Relaxed structures from a DFT study of the gas-phase reaction CoCp(CO) + Si(OH)3(Si(OH)3) → Co(Si(OH)3)2Cp(CO); second reactant: a molecular model of an oxygen vacancy, surface modeled: silica

They can include metastable forms and fragments. Learned potentials proposed many of the starting structures.

A free molecule (6 C, 1 Co, 11 H, 7 O and 2 Si atoms, singlet), relaxed in ωB97X-D3(BJ):
27
pbc="F F F"
Co -0.442 -0.549 -0.169
C -2.07 0.575 0.394
H -2.244 1.622 0.15
C -2.508 -0.548 -0.362
H -3.05 -0.507 -1.305
C -2.082 -1.73 0.325
H -2.237 -2.754 -0.015
C -1.39 -1.344 1.504
H -0.92 -2.014 2.221
C -1.363 0.086 1.541
H -0.895 0.7 2.308
C 0.253 -1.49 -1.445
O 0.676 -2.128 -2.293
O 1.536 1.185 -2.172
H 2.245 0.637 -1.797
Si 0.209 1.291 -1.202
O -0.953 1.879 -2.229
H -0.714 1.807 -3.159
O 0.421 2.485 -0.047
H 0.564 3.366 -0.413
O 1.82 -1.755 1.816
H 1.989 -1.492 2.727
Si 1.544 -0.471 0.802
O 1.791 0.83 1.79
H 1.451 1.654 1.404
O 2.748 -0.552 -0.356
H 3.62 -0.785 -0.019

The reactants' complex (6 C, 1 Co, 11 H, 7 O and 2 Si atoms, triplet), relaxed in ωB97X-D3(BJ):
27
pbc="F F F"
Co 0.601 0.841 1.291
C 2.06 -0.386 2.507
H 2.978 0.011 2.941
C 0.774 -0.368 3.116
H 0.544 0.018 4.109
C -0.15 -0.985 2.219
H -1.215 -1.14 2.395
C 0.564 -1.355 1.046
H 0.159 -1.889 0.185
C 1.933 -0.982 1.222
H 2.746 -1.174 0.52
C 1.661 2.268 0.907
O 2.47 3.059 0.735
O 1.228 0.2 -1.968
H 1.472 0.222 -1.028
Si -0.31 -0.25 -2.302
O -0.574 0.217 -3.858
H 0.031 0.879 -4.208
O -0.598 -1.873 -2.211
H -0.171 -2.449 -2.855
Si -1.938 0.552 -0.843
O -1.336 1.466 0.417
H -1.483 2.414 0.321
O -2.951 1.636 -1.552
H -3.363 1.389 -2.386
O -2.73 -0.732 -0.211
H -2.403 -1.589 -0.509

An intermediate (6 C, 1 Co, 11 H, 7 O and 2 Si atoms, triplet), relaxed in ωB97X-D3(BJ):
27
pbc="F F F"
Co -0.134 -0.009 0.806
C 0.608 -2.081 0.438
H 1.571 -2.269 -0.034
C 0.352 -1.972 1.835
H 1.094 -2.049 2.632
C -1.039 -1.771 2.026
H -1.544 -1.646 2.984
C -1.653 -1.733 0.745
H -2.723 -1.623 0.56
C -0.636 -1.926 -0.239
H -0.78 -2.007 -1.317
C -1.142 1.359 1.613
O -1.82 2.144 2.076
O -2.12 0.689 -1.489
H -2.439 -0.136 -1.114
Si -0.498 0.991 -1.297
O 0.297 0.308 -2.594
H -0.139 0.391 -3.45
O -0.525 2.654 -1.467
H -1.385 3.022 -1.696
Si 1.745 1.079 -0.136
O 2.048 0.764 1.466
H 2.488 -0.077 1.636
O 2.764 0.143 -1.009
H 2.419 -0.054 -1.89
O 1.97 2.677 -0.338
H 1.219 3.133 -0.748
